DFT results

* α-cristobalite SiO2(101) with 2.4 OSiMe3 and 2.4 OH per nm², loss peak (mostly the antisymmetric C-H stretch of CH3 bonded to Si) in the infrared difference spectrum (after less before, reacting groups only, field normal to the surface, 20 cm-1 line width) of the step O-H* + HfCl4 → O-HfCl3* + HCl, 1.6 nm² cell: r2SCAN+rVV10 (remark: such values missed their lab check in r2SCAN+rVV10; one of several forms of this termination; the product may have lower forms) harmonic frequency ω 3098 cm^-1
* clean 2×1-reconstructed Si(001) surface, band of the wag of GeH2 bonded to Ge (mixed with the rock of GeH2 bonded to Ge; the lower in wavenumber of 2 such; one mode per cell) at the reacting site after the step Ge2H6(g) → Ge2H5* + H* (at the two atoms of one dimer (bare Ge and bare Ge)), 2.4 nm² surface cell: PBEsol (remark: the product may have lower forms) harmonic frequency ω 468 cm^-1
* β-Si3N4(0001) surface terminated with 6.0 NH2 and 6.0 NH per nm², band of the bend of NH bonded to two Si (mixed with the torsion of NH2 bonded to Si; the lower in wavenumber of 2 such; one mode per cell) at the reacting site after the step N-H* + HfCl4 → N-HfCl3* + HCl, 1.5 nm² surface cell: rev-vdW-DF2 (remark: such values missed their lab check in r2SCAN+rVV10; the product may have lower forms) harmonic frequency ω 679 cm^-1
* Ru(0001) with no preadsorbed species, band of the in-plane vibration of H bonded to three Ru (the higher in wavenumber of 2 such; one mode per cell) at the reacting site before the step C5H5* + H* → CpH (earlier: CpH dissociates at a bond to H), 1.0 nm² surface cell: rev-vdW-DF2 (remark: such values missed their lab check in r2SCAN+rVV10) harmonic frequency ω 875 cm^-1
* Ir(111) with no preadsorbed species, band of the bend of IrH bonded to 9 Ir (the higher in wavenumber of 2 such; one mode per cell) at the reacting site after the step H2 → H* + H* (H2 dissociates at a bond to H), 1.0 nm² surface cell: rev-vdW-DF2 (remark: such values missed their lab check in r2SCAN+rVV10; the product may have lower forms) harmonic frequency ω 446 cm^-1
* hydroxylated (001) surface of monoclinic HfO2 with 7.6 bridging OH groups per nm², band of the O-H stretch of hydrogen-bonded OH bonded to two Hf (the higher in wavenumber of 2 such; one mode per cell) at the reacting site before the step O-H* + O-HfCl3* → (O)2HfCl2* + HCl (earlier: HfCl4 binds at O-H and loses Cl as HCl; one surface proton had also moved), 1.1 nm² surface cell: rev-vdW-DF2 (remark: such values missed their lab check in r2SCAN+rVV10) harmonic frequency ω 3405 cm^-1
* 4H-SiC (P63mc), vanadium (V, which isn't a vacancy) on Si's site next to interstitial C, 4H polytype, charge 0, Cs symmetry, local vibrational mode: the highest of 3, mainly a stretch of C-C: RPBE at r2SCAN's lattice harmonic frequency ω 1480 cm^-1